Computed values

According to r²SCAN, a regular In-O bond near the interface of Al2O3 on In-terminated InP(001) (0.5 Å into the amorphous Al2O3 from interface 1, the upper cation-terminated (001) face of InP against Al2O3, total charge 0, reaction: In-O + H2 → In-H + H-O) (remark: one path at one site in one model; the bonds that change differ from those named; may include a change elsewhere in the stack; not checked against measurements) has an energy of the initial state relative to the neutral site alone and H2 in the gas of 0.56 eV and an energy of the transition state relative to the neutral site alone and H2 in the gas of 0.84 eV.

At the r²SCAN+rVV10 level, a vacant oxygen site near the boundary between amorphous SiO2 and the (-201) face of β-phase Ga2O3 (2.9 Å into the β-Ga2O3 from interface 1, total charge 0, reaction: the O vacancy + H2 → 2 H on its cations) (remark: one path at one site in one model; not checked against measurements) shows an energy of the initial state relative to the neutral site alone and H2 in the gas of 0.30 eV, an energy of the transition state relative to the neutral site alone and H2 in the gas of 0.69 eV and an energy of the final state relative to the neutral site alone and H2 in the gas of -0.71 eV.

At the RPBE level, V_O near the interface of orthorhombic HfO2 with its (100) face on amorphous SiO2 (5.0 Å into the amorphous SiO2 from interface 1, total charge 0, reaction: Si-Si + H2 → Si-H + H-Si) (remark: one path at one site in one model; may include a change elsewhere in the stack; not checked against measurements) shows an energy of the initial state relative to the neutral site alone and H2 in the gas of 0.18 eV, an energy of the transition state relative to the neutral site alone and H2 in the gas of 2.31 eV and an energy of the final state relative to the neutral site alone and H2 in the gas of -0.45 eV.

According to HISS, an O vacancy close to an interface in the HfO2:Al/SiO2/Si(001) stack (2.3 Å into the amorphous SiO2 from interface 2, the first interface of SiO2 with HfO2, total charge 0, reaction: Si-Si + H2 → Si-H + H-Si) (remark: one path at one site in one model; an end point may not be fully relaxed; the path dips below its start; not checked against measurements) has an energy of the initial state relative to the neutral site alone and H2 in the gas of 0.06 eV.